DFT results

## WN (P63mc), (10-10) surface, 5.1 Å film
PBEsol results
electron work function: 5.02 eV
measured: WN (phase not stated): work function 5 eV

## hexagonal ordered TiSi₀.₅Ge₀.₅ (P6̄m2)
PBEsol results
remark: doubtful: the average over energy may be far from the value at the Fermi level itself, and can even change the other way
DOS within ~0.4 eV of E_F: 0.586 states/eV per atom

## B1 aluminum nitride (110), 7.2-Å-thick slab
SCAN results
ionization potential: 4.68 eV
measured: AlN (P63mc): ionisation energy 9.5 eV (air-exposed epitaxial film, unchanged after sputter and anneal, synchrotron ARUPS)

## Hf₃S₅Se, arsenic dopant on a sulfur site (As_S) (site 1 of 2) in a sheet, doped with 20% arsenic
HSE06 results
theoretical widest gap in the density of states around E_F: 0.985 eV
theoretical highest occupied to lowest unoccupied eigenvalue gap: 0.000 eV